[r²SCAN+rVV10] H-terminated Si(001)-(2×1), band of the scissor of GeH2 bonded to two Si (2 modes per cell) at the reacting site before the step H* + H* → H2(g) (with one atom from each of two neighbouring top atoms that aren't dimerised (GeH-H and GeH-H); each site atom also has an outer H), lateral cell size 2.4 nm²: harmonic vibrational frequency of the band's lowest mode = 838 1/cm, max. harmonic freq. in the band = 856 1/cm, harmonic vibrational frequency for an electric field normal to the surface = 856 1/cm, harmonic wavenumber for an electric field parallel to the surface = 838 1/cm
[r²SCAN+rVV10] amorphous SiO2 with 4.1 OH per nm², band of the rock of CH3 bonded to N (mixed with the rock of CH3 bonded to C; the lower in wavenumber of 2 such; 4 modes per cell) at the reacting site after the step O-H* + O-Hf(NEtMe)3* → (O)2Hf(NEtMe)2* + HNEtMe (earlier: Hf(NEtMe)4 binds at O-H and loses NEtMe as HNEtMe), 1.5 nm² cell (remark: such values missed their lab check in r2SCAN+rVV10; one small patch, and a learned potential made the glass; the product may have lower forms): harmonic vibrational frequency of the band's lowest mode = 1096 1/cm, max. harmonic freq. in the band = 1122 1/cm
[r²SCAN+rVV10] NH2/NH-terminated β-Si3N4(0001) (6.0 NH2 nm⁻², 6.0 NH nm⁻²), band of the rock of NH2 bonded to Si (the lower in wavenumber of 2 such; 2 modes per cell) at the reacting site after the step N-H* + MoCl5 → N-MoCl4* + HCl, lateral cell size 1.5 nm² (remark: such values missed their lab check in r2SCAN+rVV10; the product may have lower forms; less sure, as it couples to atoms that were held): harmonic vibrational frequency of the band's lowest mode = 782 1/cm, max. harmonic freq. in the band = 809 1/cm